First-principles data

compound & space group & system & functional & result \\
\hline
orthorhombic Mg₂ZnO₃ & No. 36 & at 300 kelvin & r²SCAN & force from third-order IFCs as % of that from second-order IFCs at classical thermal displacements 19; percentage contribution of four-phonon processes to the scattering of heat-carrying phonons 5; percentage contribution of tunneling to thermal conductivity 1 \\
Zn2SiO4-III & Pnma & at 600 K & r²SCAN & force from third-order IFCs as % of that from second-order IFCs at classical thermal displacements 21; percentage contribution of four-phonon processes to the scattering of heat-carrying phonons 18; percentage contribution of tunneling to thermal conductivity 7 \\
SbO(AsO4) & P212121 & at 600 K & r²SCAN & force from third-order IFCs as % of that from second-order IFCs at classical thermal displacements 20; percentage contribution of four-phonon processes to the scattering of heat-carrying phonons 19; percentage contribution of tunneling to thermal conductivity 16 \\
orthorhombic indium(III) selenide & No. 44 & at 600 kelvin & r2SCAN+rVV10 & force from third-order IFCs as % of that from second-order IFCs at classical thermal displacements 28; percentage contribution of four-phonon processes to the scattering of heat-carrying phonons 37; percentage contribution of tunneling to thermal conductivity 9 \\
rhombohedral La₂OSeF₂ & No. 166 & at 600 kelvin & r²SCAN & force from third-order IFCs as % of that from second-order IFCs at classical thermal displacements 21; percentage contribution of four-phonon processes to the scattering of heat-carrying phonons 14; percentage contribution of tunneling to thermal conductivity 21 \\
Ba4GeP4 & P-43n & at 600 K & r2SCAN+rVV10 & force from third-order IFCs as % of that from second-order IFCs at classical thermal displacements 29; percentage contribution of four-phonon processes to the scattering of heat-carrying phonons 9; percentage contribution of tunneling to thermal conductivity 22 \\
monoclinic tantala & No. 12 & at 300 kelvin & r²SCAN & force from third-order IFCs as % of that from second-order IFCs at classical thermal displacements 13; percentage contribution of four-phonon processes to the scattering of heat-carrying phonons 11; percentage contribution of tunneling to thermal conductivity 4 \\
tetragonal scandium oxyorthosilicate & No. 141 & at 600 kelvin & r²SCAN & force from third-order IFCs as % of that from second-order IFCs at classical thermal displacements 19; percentage contribution of four-phonon processes to the scattering of heat-carrying phonons 15; percentage contribution of tunneling to thermal conductivity 20 \\
Ag2BeSnS4 & I-42m & at 300 K & r²SCAN & force from third-order IFCs as % of that from second-order IFCs at classical thermal displacements 20; percentage contribution of four-phonon processes to the scattering of heat-carrying phonons 27; percentage contribution of tunneling to thermal conductivity 15 \\
tetragonal CuCrSbO₆ & No. 102 & at 300 kelvin & r2SCAN+U & force from third-order IFCs as % of that from second-order IFCs at classical thermal displacements 14; percentage contribution of four-phonon processes to the scattering of heat-carrying phonons 3; percentage contribution of tunneling to thermal conductivity 3 \\
SrSc2S4 & Pnma & at 600 K & r²SCAN & force from third-order IFCs as % of that from second-order IFCs at classical thermal displacements 24; percentage contribution of four-phonon processes to the scattering of heat-carrying phonons 10; percentage contribution of tunneling to thermal conductivity 21 \\
SrCa2WN4 & Pbca & at 600 K & r²SCAN & force from third-order IFCs as % of that from second-order IFCs at classical thermal displacements 19; percentage contribution of four-phonon processes to the scattering of heat-carrying phonons 13; percentage contribution of tunneling to thermal conductivity 40 \\
orthorhombic CaMg₃O₄ & No. 47 & at 300 kelvin & r²SCAN & force from third-order IFCs as % of that from second-order IFCs at classical thermal displacements 13; percentage contribution of four-phonon processes to the scattering of heat-carrying phonons 16; percentage contribution of tunneling to thermal conductivity 6 \\
monoclinic SrCaLaBiO₆ & No. 7 & at 300 kelvin & r²SCAN & force from third-order IFCs as % of that from second-order IFCs at classical thermal displacements 16; percentage contribution of four-phonon processes to the scattering of heat-carrying phonons 15; percentage contribution of tunneling to thermal conductivity 15 \\
tetragonal CuGaSnSe₄ & No. 82 & at 300 kelvin & r2SCAN+rVV10 & force from third-order IFCs as % of that from second-order IFCs at classical thermal displacements 20; percentage contribution of four-phonon processes to the scattering of heat-carrying phonons 10; percentage contribution of tunneling to thermal conductivity 1 \\
Ge8Se7S & P-1 & at 600 K & r2SCAN+rVV10 & force from third-order IFCs as % of that from second-order IFCs at classical thermal displacements 27; percentage contribution of four-phonon processes to the scattering of heat-carrying phonons 17 \\
LaGa3(BO3)4 & R32 & at 600 K & r²SCAN & force from third-order IFCs as % of that from second-order IFCs at classical thermal displacements 18; percentage contribution of four-phonon processes to the scattering of heat-carrying phonons 24; percentage contribution of tunneling to thermal conductivity 28 \\
rhombohedral MnGe(BO₃)₂ & No. 148 & at 600 kelvin & r2SCAN+U & force from third-order IFCs as % of that from second-order IFCs at classical thermal displacements 17; percentage contribution of four-phonon processes to the scattering of heat-carrying phonons 10; percentage contribution of tunneling to thermal conductivity 8 \\
trigonal Cu₂GaCrO₄ & No. 164 & at 600 kelvin & r2SCAN+U & force from third-order IFCs as % of that from second-order IFCs at classical thermal displacements 22; percentage contribution of four-phonon processes to the scattering of heat-carrying phonons 19; percentage contribution of tunneling to thermal conductivity 2 \\
ZnGaAlSe4 & I-4 & at 600 K & r²SCAN & force from third-order IFCs as % of that from second-order IFCs at classical thermal displacements 26; percentage contribution of four-phonon processes to the scattering of heat-carrying phonons 14; percentage contribution of tunneling to thermal conductivity 2 \\
CaAg2ZnF8 & P-1 & at 300 K & r²SCAN & force from third-order IFCs as % of that from second-order IFCs at classical thermal displacements 24; percentage contribution of four-phonon processes to the scattering of heat-carrying phonons 27; percentage contribution of tunneling to thermal conductivity 35 \\
hexagonal Pd₂Ge & - & at 300 kelvin & r²SCAN & force from third-order IFCs as % of that from second-order IFCs at classical thermal displacements 23; percentage contribution of four-phonon processes to the scattering of heat-carrying phonons 18; percentage contribution of tunneling to thermal conductivity 27 \\
LiCrW2O8 & C2/c & at 600 K & r2SCAN+U & force from third-order IFCs as % of that from second-order IFCs at classical thermal displacements 19; percentage contribution of four-phonon processes to the scattering of heat-carrying phonons 13; percentage contribution of tunneling to thermal conductivity 24 \\
BaCa2Se3 & P-3m1 & at 300 K & r2SCAN+rVV10 & force from third-order IFCs as % of that from second-order IFCs at classical thermal displacements 19; percentage contribution of four-phonon processes to the scattering of heat-carrying phonons 10; percentage contribution of tunneling to thermal conductivity 2 \\
MgFeSiO4 & Pnma & at 300 K & r2SCAN+U & force from third-order IFCs as % of that from second-order IFCs at classical thermal displacements 14; percentage contribution of four-phonon processes to the scattering of heat-carrying phonons 5; percentage contribution of tunneling to thermal conductivity 8 \\
MoBr3 & P63/mcm & at 600 K & r2SCAN+U+rVV10 & force from third-order IFCs as % of that from second-order IFCs at classical thermal displacements 29; percentage contribution of four-phonon processes to the scattering of heat-carrying phonons 37; percentage contribution of tunneling to thermal conductivity 4 \\
rhombohedral bismuth iron chromium oxide & No. 146 & at 300 kelvin & r2SCAN+U & force from third-order IFCs as % of that from second-order IFCs at classical thermal displacements 15; percentage contribution of four-phonon processes to the scattering of heat-carrying phonons 12; percentage contribution of tunneling to thermal conductivity 14 \\
rhombohedral gallium telluride & No. 166 & at 600 kelvin & r2SCAN+rVV10 & force from third-order IFCs as % of that from second-order IFCs at classical thermal displacements 26; percentage contribution of four-phonon processes to the scattering of heat-carrying phonons 20; percentage contribution of tunneling to thermal conductivity 1 \\
orthorhombic Ti₂VO₆ & No. 58 & at 300 kelvin & r2SCAN+U & force from third-order IFCs as % of that from second-order IFCs at classical thermal displacements 14; percentage contribution of four-phonon processes to the scattering of heat-carrying phonons 8; percentage contribution of tunneling to thermal conductivity 16 \\
tetragonal CuGaGeS₄ & No. 82 & at 600 kelvin & r²SCAN & force from third-order IFCs as % of that from second-order IFCs at classical thermal displacements 25; percentage contribution of four-phonon processes to the scattering of heat-carrying phonons 20; percentage contribution of tunneling to thermal conductivity 3 \\
Sc2Se2S & C2/m & at 600 K & r²SCAN & force from third-order IFCs as % of that from second-order IFCs at classical thermal displacements 25; percentage contribution of four-phonon processes to the scattering of heat-carrying phonons 8; percentage contribution of tunneling to thermal conductivity 13 \\
triclinic MgGaAlTe₃Se & No. 1 & at 300 kelvin & r2SCAN+rVV10 & force from third-order IFCs as % of that from second-order IFCs at classical thermal displacements 19; percentage contribution of four-phonon processes to the scattering of heat-carrying phonons 8; percentage contribution of tunneling to thermal conductivity 1 \\